Simulation summary

At the r2SCAN level, amorphous indium gallium zinc oxide (In:Ga:Zn = 4:2:3 in atomic ratio) with interstitial oxygen (site whose q = 0 relaxed structure is a peroxide, cation distances 1.91 Å (Zn) and 2.18 Å (In) for one O, 2.22, 2.28 and 2.31 Å (all In) for the other) (remark: a learned potential made the glass; not checked against measurements, and a related check on crystals missed; a single hole may be bound too weakly; one site in one model; a lower form of another sort isn't counted; the holes would rather be in the valence band) shows a correlation energy U of -0.22 eV. According to PBEsol, a single Ni adatom on Rh(111) under 1.5% of biaxial compression (remark: the same calculation in r2SCAN+rVV10 missed its lab check on metal adatoms; functionals disagree on its spin) has a ΔE_ads from the free atom (negative = exothermic) of -4.288 eV. According to PBEsol ΔSCF on HSE06 geometries, an O atom (bonded to 4 Al at 1.84 to 1.90 Å; 4.4 Å from the defect's centre; 3.5 Å into the amorphous Al2O3 from the interface) at an O vacancy (charge +2; 5.1 Å into the amorphous Al2O3 from the interface) in a stack of bilayer of a-HfO2 on top of a-Al2O3 (remark: atoms' shifts narrowly missed their lab check; one small model of the interface; includes a wider rearrangement of the stack) has an O 1s binding energy shift with respect to the same atom without the defect of 1.99 eV, a contribution of initial-state effects to the oxygen 1s XPS shift compared with the same atom without the defect of 2.07 eV and an O 1s chemical shift due to final-state effects, relative to the same atom in the defect-free system of -0.08 eV. At the r2SCAN level, Ca on Ga's site next to interstitial H in wurtzite GaN (space group P63mc) (charge 0, atom: N with 1 H at 1.02 Å, 3 Ga at 2.00 to 2.01 Å and 1 Ca at 2.28 Å, 1.0 Å from the defect) shows a N Bader charge q (ground state) of -1.57 e and a Bader charge difference Δq of N (defective minus pristine crystal) of 0.04 e. According to r²SCAN molecular dynamics, the recoil ejection of NH from the surface of initially bare β-Si3N4(10-10), then modified (added HF: 0.8 per nm²) (recoil: 9.198 eV to whole NH, direction: outward normal, N-Si bonds to surface: 2, depth of group's N below highest atom: 2.06 Å, cell: 1.32 nm², temperature: 0 K, one trajectory) has a force on NH at 5.15 fs (positive back toward the surface) of 6.98 eV/Å, a force on NH at 11.48 fs (positive back toward the surface) of 5.96 eV/Å, a force on NH at 21.35 fs (positive back toward the surface) of 2.21 eV/Å, a force on NH at 34.05 fs (positive back toward the surface) of 0.79 eV/Å, a force on NH at 51.27 fs (positive back toward the surface) of 0.38 eV/Å and a force on NH at 71.26 fs (positive back toward the surface) of 0.04 eV/Å. At the r²SCAN+rVV10 level, the ligand transfer F* + HI → I* + HF, which hands I to a top Al atom (originally bonded to 5 F) on α-AlF3(01-12) at its fivefold-coordinated site (1.92 nm² surface cell) (remark: not checked against measurements) shows an E_ads before reaction (negative = bound) of -0.84 eV and an overall reaction energy, separated reactants to separated products of 0.54 eV. According to r²SCAN+rVV10 with HSE06 band edges, a Pt substitutional on Ga in ordered Ga0.5Al0.5Sb (space group P-4m2, no. 115) (ordered alloy) (remark: spin-orbit coupling matters here, and is left out; less sure for a partly filled d or f shell; a lower state may be missing) has an E(0/1-) - E_VBM of 0.58 eV and an E_CBM - E(0/1-) of 0.51 eV. According to HISS, an O dangling bond (backed by one Si) with added OH near the interface of SiO2 on Si(001) (model 2) (distance from interface 2 into the amorphous SiO2: 3.8 Å) (remark: one site in one model; its depth differs with its charge; the site was built around H, so may be tight; a lower structure may be missing; not checked against measurements) has an energy released on binding a free OH radical, EF at the VBM of Si of 1.81 eV, a passivation energy relative to a free OH radical (positive for binding), mid-gap Fermi level in Si of 1.11 eV and an energy to remove the bound OH as a free radical, with EF at the CBM of Si of 0.40 eV. At the HSE06 on r²SCAN+rVV10 geometries level, layered hexagonal GaN co-doped with 4.17 cat% Sr and 4.17 cat% Zr, held flat (unstressed, disorder represented by a single Ga44Sr2Zr2N48 quasirandom cell) (remark: not checked against measurements) shows a relative energy (wurtzite phase = 0) of 429.8 meV per formula unit. According to B2GP-PLYP-D3(BJ)//ωB97X-D3(BJ), the gas-phase ion-pair formation e⁻ + SiEt(NMe2)2 → SiEt(NMe2)⁻ + NMe2⁺ (rearranged) + e⁻ (remark: not checked against measurements) has a thermochemical threshold at 0 K of 8.14 eV. At the r²SCAN-D4/SMD//B3LYP-D4 level, the aqueous reaction NH2OH + H16Si10 (SMILES [SiH2]1[SiH]2[SiH2][SiH]3[SiH2][SiH]1[SiH2][SiH]([SiH2]2)[SiH2]3) → H19NOSi10 (SMILES NO[SiH]1[SiH2][SiH]2[SiH2][SiH]([SiH3])[SiH2][SiH]([SiH2]1)[SiH2]2) (1 M in pure H2O, no dissociation, no explicit solvent waters) (remark: checked against only a few measurements) shows a reaction Gibbs energy ΔrG at 25 °C of -9.4 kJ/mol. According to rev-vdW-DF2 with HSE06 band edges, P on Mg's site in MgAl2O4 spinel (space group Fd-3m) (with the pure elements as reservoirs) (remark: an unsure finite-size correction; not checked against measurements) has a formation energy ΔEf with the Fermi level at the center of the bandgap of 4.68 eV and a preferred defect charge q with the electron chemical potential at mid-gap of 3 e. At the PBEsol level, the band of the symmetric C-H stretch of CH2 bonded to C and O (mixed with the symmetric C-H stretch of CH3 bonded to C; one mode per cell) at the reacting site after the step O-H* + SiMe3(OEt) → O-SiMe2(OEt)* + CH4 on amorphous SiO2 surface model (OH coverage = 4.1 nm⁻²) (cell area 1.5 nm²) (remark: such values missed their lab check in r2SCAN+rVV10; one small patch, and a learned potential made the glass; the product may have lower forms) shows a wave number (harmonic) of 2953 1/cm. At the HSE06 ΔSCF on r²SCAN geometries level, an In atom (neighbours O at 2.14, 2.15, 2.16, 2.20, 2.45 and 2.51 Å; nearest metal In at 3.17 Å; 2.19 Å from the defect) at an O vacancy (charge +2; the missing O was bonded to 2 In, 1 Ga and 1 Zn; nearest metals Ga at 2.0 Å, In at 2.1 Å, Zn at 2.2 Å, In at 2.2 Å and In at 3.4 Å) in amorphous In-Ga-Zn oxide (In:Ga:Zn = 3:2:1) (remark: not checked against measurements; a learned potential made the glass; without the cell's charged background, about 0.2 eV higher per unit of positive charge) shows an EB(In 3d) − ⟨EB(In 3d, defect-free film)⟩ of 0.38 eV. At the PBEsol on r²SCAN geometries level, the Si primary knock-on atom (PKA) in ordered Si0.5Ge0.5 (space group F-43m, no. 216) (E_PKA = 29.7 eV, one run, T = 0 K, 144 atoms, CN = 4 (Ge), initial velocity along [-1 0.15 0.55], 46° off the PKA→bonded neighbor vector, impact parameter b = 1.1 Å to Ge 4.5 Å ahead) (remark: not checked against measurements) shows a stored energy of the relaxed damage of 2.48 eV. At the ωB97M-V//ωB97X-D3(BJ) level, the gas-phase dissociative ionization e⁻ + SbMe2(OiPr) → SbMe(OiPr)⁺ + CH3 + 2 e⁻ (remark: not checked against measurements) shows a thermochemical threshold at 0 K of 9.55 eV.